Computed values

the reaction MoOCl4* + H* → MoOCl3* + HCl* on Si-terminated Mo3Si(110) precovered with 14.8 H per nm², 1.35 nm² cell by harmonic transition-state theory on r2SCAN+rVV10//rev-vdW-DF2 (remark: the same calculation in rev-vdW-DF2 missed its lab check on clean surfaces' barriers; the layer rearranges into a higher form than its reference, and a lower one may exist; it may split as it lands; the barrier may be too high, as the path starts above the reactants' lowest state; the barrier may be too low, as DFT didn't follow the whole path; may be too fast, as any rise to the separated fragments isn't counted) → log10 of the forward rate constant in s⁻¹ (200 °C, per site at unit coverages) -7.8, log10 of the forward rate constant in s⁻¹ (300 °C, per site at unit coverages) -4.0, log10 of the forward rate constant in s⁻¹ (400 °C, per site at unit coverages) -1.3
Si3H8* dissociation to SiH3SiH2SiH2* + H* on the (112) face of Si-terminated tetragonal MoSi2 carrying 4.0 N(CH3)2 per nm², cell cross-section 1.24 nm^2 by harmonic transition-state theory on rev-vdW-DF2 (remark: this method missed its lab check on clean surfaces' barriers) → log10 of the forward rate constant in s⁻¹ (200 °C) 3.9, log10 of the forward rate constant in s⁻¹ (300 °C) 5.3, log10 of the forward rate constant in s⁻¹ (400 °C) 6.3, log10 of the backward rate constant in s⁻¹ (300 °C, per site at unit coverages) 2.5, log10 of the reaction probability per collision from the gas (300 °C, if the layer doesn't block it) -8.0
bond-breaking step that turns adsorbed CH2CHCHCO into adsorbed CH2CCHCO plus hydrogen adatom on Al/Ru-terminated RuAl(110) by harmonic transition-state theory on optB88-vdW//rev-vdW-DF2 (remark: the same calculation in rev-vdW-DF2 missed its lab check on barriers) → log10 of the forward rate constant in s⁻¹ (200 °C) 7.4, log10 of the forward rate constant in s⁻¹ (300 °C) 8.5, log10 of the forward rate constant in s⁻¹ (400 °C) 9.3, log10 of the backward rate constant in s⁻¹ (300 °C, per site at unit coverages) 7.5, log10 of the reaction probability per collision from the gas (300 °C) 0.0
reaction Ni(tmeda)Cl2* → Ni(CH3N(CH3)CH2CHN(CH3)CH3)Cl2* + H* on Al-terminated NiAl(100), tmeda: tetramethylethylenediamine by harmonic transition-state theory on RPBE//rev-vdW-DF2 (remark: may be bound too weakly, as this method favours another spin; the barrier may be far too high, as the path may not begin at the reactant's lowest pose; it probably has a faster way to split) → log10 of the forward rate constant in s⁻¹ (200 °C) 3.6, log10 of the forward rate constant in s⁻¹ (300 °C) 5.6, log10 of the forward rate constant in s⁻¹ (400 °C) 7.0, log10 of the backward rate constant in s⁻¹ (300 °C, per site at unit coverages) 3.0, log10 of the reaction probability per collision from the gas (300 °C) 0.0
Ir(C2H4)* → Ir* + C2H4* step on an IrAl(110) surface terminated by both Al and Ir and precovered with 5.9 AlCl per nm², cell cross-section 1.02 nm^2 by harmonic transition-state theory on rev-vdW-DF2 (remark: this method missed its lab check on clean surfaces' barriers; the layer rearranges into a higher form than its reference, and a lower one may exist; only an estimate, as no saddle converged) → log10 of the forward rate constant in s⁻¹ (200 °C) -9.4, log10 of the forward rate constant in s⁻¹ (300 °C) -5.6, log10 of the forward rate constant in s⁻¹ (400 °C) -3.0
cyclo[CH2CH2CH2CH2CH2CH](a) → cyclo[CH2CH2CH2CH2CHCH](a) + H(a) step on a Mo5Si3(110) slab with Si termination by harmonic transition-state theory on RPBE//rev-vdW-DF2 (remark: the barrier may be too low, as DFT didn't follow the whole path) → log10 of the forward rate constant in s⁻¹ (200 °C) -1.1, log10 of the forward rate constant in s⁻¹ (300 °C) 1.3, log10 of the forward rate constant in s⁻¹ (400 °C) 3.0, log10 of the backward rate constant in s⁻¹ (300 °C, per site at unit coverages) 0.6
elementary step Al(CH3)Cl* → AlCl* + CH3* on the Al-terminated D0₂₃-ZrAl3(110) slab by harmonic transition-state theory on r2SCAN+rVV10//rev-vdW-DF2 (remark: the same calculation in rev-vdW-DF2 missed its lab check on barriers) → log10 of the forward rate constant in s⁻¹ (200 °C) 8.1, log10 of the forward rate constant in s⁻¹ (300 °C) 8.8, log10 of the forward rate constant in s⁻¹ (400 °C) 9.3, log10 of the backward rate constant in s⁻¹ (300 °C, per site at unit coverages) 11.9
reaction AlH3(N(CH3)3)* → AlH3* + N(CH3)3* on Al-terminated γ-TiAl(110) precovered with 3.7 CH3CH(CH3)O per nm², cell cross-section 1.37 nm^2 by harmonic transition-state theory on optB88-vdW//rev-vdW-DF2 (remark: the same calculation in rev-vdW-DF2 missed its lab check on clean surfaces' barriers; the layer rearranges into a higher form than its reference, and a lower one may exist; it may split as it lands; the search may have missed a lower arrangement of the layer; the barrier may be far too high, as the top wasn't joined to the reactant; no saddle, as the path falls straight to the products; may be too fast, as any rise to the separated fragments isn't counted) → log10 of the forward rate constant in s⁻¹ (200 °C) 6.0, log10 of the forward rate constant in s⁻¹ (300 °C) 7.4, log10 of the forward rate constant in s⁻¹ (400 °C) 8.4
reaction Ru(CH2CHCHCH2)(PhEt)* → Ru(CH2CHCHCH2)* + PhEt* on Ru(10-15) precovered with 5.9 O per nm², 1.69 nm² cell, PhEt: ethylbenzene by harmonic transition-state theory on optB88-vdW//rev-vdW-DF2 (remark: the same calculation in rev-vdW-DF2 missed its lab check on clean surfaces' barriers; the layer rearranges into a higher form than its reference, and a lower one may exist; the search may have missed a lower arrangement of the layer; a lower path, on which other bonds change too, may exist; only an estimate, as no saddle converged; may be too fast, as any rise to the separated fragments isn't counted) → log10 of the forward rate constant in s⁻¹ (200 °C) 8.5, log10 of the forward rate constant in s⁻¹ (300 °C) 9.2, log10 of the forward rate constant in s⁻¹ (400 °C) 9.7, log10 of the reaction probability per collision from the gas (300 °C, if the layer doesn't block it) 0.0
CH3CHCHC* dissociation to CH2CHCHC* + H* over Si-terminated HfSi(210) (lattice constants b < c < a) by harmonic transition-state theory on RPBE//rev-vdW-DF2 → log10 of the forward rate constant in s⁻¹ (200 °C) 1.5, log10 of the forward rate constant in s⁻¹ (300 °C) 3.4, log10 of the forward rate constant in s⁻¹ (400 °C) 4.7, log10 of the backward rate constant in s⁻¹ (300 °C, per site at unit coverages) 7.9
elementary step cyclo[C(CH2CH3)(SiI)CHCHCHCH]* → cyclo[C(CH2CH3)(Si)CHCHCHCH]* + I* on NiSi(010) with mixed Ni/Si termination (lattice setting b < a < c) by harmonic transition-state theory on rev-vdW-DF2 (remark: this method missed its lab check on barriers; the saddle has no imaginary mode on a rigid slab) → log10 of the forward rate constant in s⁻¹ (200 °C) 12.2, log10 of the forward rate constant in s⁻¹ (300 °C) 12.2, log10 of the forward rate constant in s⁻¹ (400 °C) 12.2, log10 of the backward rate constant in s⁻¹ (300 °C, per site at unit coverages) 11.1
CH3CH2CH2CH3* dissociation to CH3CH2CH2CH2* + H* over Si-terminated TiSi(210) (lattice constants b < c < a) by harmonic transition-state theory on rev-vdW-DF2 (remark: this method missed its lab check on barriers) → log10 of the forward rate constant in s⁻¹ (200 °C) 2.1, log10 of the forward rate constant in s⁻¹ (300 °C) 3.8, log10 of the forward rate constant in s⁻¹ (400 °C) 5.1, log10 of the backward rate constant in s⁻¹ (300 °C, per site at unit coverages) 7.4, log10 of the reaction probability per collision from the gas (300 °C) -8.1
dissociative step H2* → 2 H* on the Rh(211) slab precovered to 2.2 hfac nm⁻², 1.78 nm² cell, hfac: hexafluoroacetylacetonate by harmonic transition-state theory on RPBE//rev-vdW-DF2 (remark: it may split as it lands; the search may have missed a lower arrangement of the layer; the reactant is unbound in this method, so this means little) → log10 of the forward rate constant in s⁻¹ (200 °C) 13.0, log10 of the forward rate constant in s⁻¹ (300 °C) 13.1, log10 of the forward rate constant in s⁻¹ (400 °C) 13.1
the reaction CH3O* → HCHO* + H* on Si/Ti-terminated Ti5Si3(0001) by harmonic transition-state theory on rev-vdW-DF2 (remark: this method missed its lab check on barriers; the program warned about an electronic state) → log10 of the forward rate constant in s⁻¹ (200 °C) 4.1, log10 of the forward rate constant in s⁻¹ (300 °C) 5.5, log10 of the forward rate constant in s⁻¹ (400 °C) 6.5, log10 of the backward rate constant in s⁻¹ (300 °C, per site at unit coverages) -0.9
the reaction CHCNH2* → CHCNH* + H* on Co/Si-terminated CoSi2(110) by harmonic transition-state theory on RPBE//rev-vdW-DF2 → log10 of the forward rate constant in s⁻¹ (200 °C) -1.3, log10 of the forward rate constant in s⁻¹ (300 °C) 1.1, log10 of the forward rate constant in s⁻¹ (400 °C) 2.8, log10 of the backward rate constant in s⁻¹ (300 °C, per site at unit coverages) 4.8, log10 of the reaction probability per collision from the gas (300 °C) -0.1
the reaction HCOOH* → HCOO* + H* on Ir(211) precovered with 1.6 (Cp) per nm², 1.82 nm² cell by harmonic transition-state theory on rev-vdW-DF2 (remark: this method missed its lab check on clean surfaces' barriers) → log10 of the forward rate constant in s⁻¹ (200 °C) 13.0, log10 of the forward rate constant in s⁻¹ (300 °C) 13.0, log10 of the forward rate constant in s⁻¹ (400 °C) 13.0, log10 of the backward rate constant in s⁻¹ (300 °C, per site at unit coverages) 2.1
Al(CH3)3Cl_ads + MoCl4_ads → Al(CH3)2Cl_ads + Mo(CH3)Cl4_ads over Mo(111) by harmonic transition-state theory on rev-vdW-DF2 (remark: this method missed its lab check on barriers; the path may rise further; the barrier may be far too high, as the path may not begin at the reactant's lowest pose; only an estimate, as no saddle converged; further bonds break past the saddle) → log10 of the forward rate constant in s⁻¹ (200 °C, per site at unit coverages) 5.7, log10 of the forward rate constant in s⁻¹ (300 °C, per site at unit coverages) 6.8, log10 of the forward rate constant in s⁻¹ (400 °C, per site at unit coverages) 7.6, log10 of the backward rate constant in s⁻¹ (300 °C, per site at unit coverages) -5.3
the reaction SiCl4* → SiCl3* + Cl* on Si-terminated NbSi2(10-12) precovered with 3.3 N(CH3)2 per nm², 1.53 nm² cell by harmonic transition-state theory on RPBE//rev-vdW-DF2 (remark: the search may have missed a lower arrangement of the layer; may be too fast, as any rise to the separated fragments isn't counted; the reactant is unbound in this method, so this means little) → log10 of the forward rate constant in s⁻¹ (200 °C) -6.7, log10 of the forward rate constant in s⁻¹ (300 °C) -3.4, log10 of the forward rate constant in s⁻¹ (400 °C) -1.2
decomposition of MoN(PF3)* to Mo(PF3)* + N* on the Mo/N-terminated (001) surface of β-Mo2N by harmonic transition-state theory on RPBE//rev-vdW-DF2 (remark: a ligand is bound by another atom than usual) → log10 of the forward rate constant in s⁻¹ (200 °C) 2.3, log10 of the forward rate constant in s⁻¹ (300 °C) 4.1, log10 of the forward rate constant in s⁻¹ (400 °C) 5.4
the reaction Al(CH3)2Cl* → Al(CH3)2* + Cl* on Al-terminated Al3Ta(110) precovered with 7.2 Br per nm², 1.4 nm² cell by harmonic transition-state theory on optB88-vdW//rev-vdW-DF2 (remark: the same calculation in rev-vdW-DF2 missed its lab check on clean surfaces' barriers; the surface itself rearranges; the layer rearranges into a lower form than its reference; the layer has a lower arrangement that the search missed; counts from the reactant's rearranged layer; may include a further rebuilding of the surface; may be too fast, as any rise to the separated fragments isn't counted) → log10 of the forward rate constant in s⁻¹ (200 °C) 6.5, log10 of the forward rate constant in s⁻¹ (300 °C) 7.6, log10 of the forward rate constant in s⁻¹ (400 °C) 8.4
reaction Si3H8* → SiH3SiHSiH3* + H* on Si-terminated MnP-type RhSi(011) (axes b < a < c) precovered with 4.4 CH2CHCH2 per nm², cell cross-section 1.58 nm^2 by harmonic transition-state theory on RPBE//rev-vdW-DF2 (remark: the saddle has no imaginary mode on a rigid slab; the barrier may be too low, as DFT didn't follow the whole path; the reactant is unbound in this method, so this means little) → log10 of the forward rate constant in s⁻¹ (200 °C) -11.4, log10 of the forward rate constant in s⁻¹ (300 °C) -7.4, log10 of the forward rate constant in s⁻¹ (400 °C) -4.6
Ni(CO)4* → Ni(CO)3* + CO* step on the Ni-terminated (100) facet of δ-Ni2Si, indexed with b < a < c by harmonic transition-state theory on rev-vdW-DF2 (remark: this method missed its lab check on barriers; it probably has a faster way to split; no saddle, as the path falls straight to the products) → log10 of the forward rate constant in s⁻¹ (200 °C) 11.2, log10 of the forward rate constant in s⁻¹ (300 °C) 11.3, log10 of the forward rate constant in s⁻¹ (400 °C) 11.4, log10 of the backward rate constant in s⁻¹ (300 °C, per site at unit coverages) -5.3, log10 of the reaction probability per collision from the gas (300 °C) 0.0
reaction CO2* → CO* + O* on Ru/Si-terminated CsCl-type RuSi(110) precovered with 6.2 CO per nm², cell cross-section 0.97 nm^2 by harmonic transition-state theory on rev-vdW-DF2 (remark: this method missed its lab check on clean surfaces' barriers) → log10 of the forward rate constant in s⁻¹ (200 °C) 8.6, log10 of the forward rate constant in s⁻¹ (300 °C) 9.0, log10 of the forward rate constant in s⁻¹ (400 °C) 9.3, log10 of the backward rate constant in s⁻¹ (300 °C, per site at unit coverages) 3.2
reaction Al(CH3CH(CH2)CH3)3* → Al(CH3CH(CH2)CH3)2* + CH3CH(CH2)CH3* on Al-terminated θ-CuAl2(001) precovered with 2.7 (Cp) per nm², cell cross-section 1.83 nm^2 by harmonic transition-state theory on optB88-vdW//rev-vdW-DF2 (remark: the same calculation in rev-vdW-DF2 missed its lab check on clean surfaces' barriers; the barrier may be too high, as the path starts above the reactants' lowest state; a lower path, on which other bonds change too, may exist; may be too fast, as any rise to the separated fragments isn't counted) → log10 of the forward rate constant in s⁻¹ (200 °C) -4.6, log10 of the forward rate constant in s⁻¹ (300 °C) -1.6, log10 of the forward rate constant in s⁻¹ (400 °C) 0.5, log10 of the reaction probability per collision from the gas (300 °C, if the layer doesn't block it) -8.2